{"formula": "a Ge dangling bond (backed by three Si) near the interface of SiO2 on relaxed Si0.75Ge0.25(001)", "case": "0.5 Å into the Si0.75Ge0.25 from interface 2, total charge +1, reaction: Ge-H → bare Ge + H in a nearby bond", "xc": "HISS", "remark": "one path at one site in one model; the products have a lower arrangement; the same calculation in HSE06 missed its lab check", "product-state energy relative to the isolated neutral passivated site and a hole at the top of the Si0.75Ge0.25 valence band [eV]": 1.73}